Crystal & Symmetry & Case & Method & Remark & Result \\
\hline
RhPtGe & F-43m & (110) surface, 4.1 Å film & DFT-HSE06 & doubtful: it includes the strain energy of another functional's geometry & surface energy σ 1.82 J m-2 \\
Hf$_3$Zr$_3$CN$_5$ & Pmm2 & neutral N-site vacancy (site 5 of 5), 24-atom supercell, referenced to the pure elements & TM & - & defect formation enthalpy ΔH$_f$ 3.34 eV \\